| crystal | case | method | Si-H distance in the transition state (breaking bond) [Å] | magnitude of the transition state's imaginary frequency (rigid slab) [cm-1] | net Bader charge on the adsorbate in the transition state [e] | zero-point correction to the forward barrier [eV] |
|---|---|---|---|---|---|---|
| the reaction SiH3Cl* → SiH2Cl* + H* on Ru/Si-terminated CsCl-type RuSi(110) precovered with 3.1 PF3 per nm² | 0.97 nm² cell | rev-vdW-DF2 | 3.24 | 439 | -0.21 | -0.07 |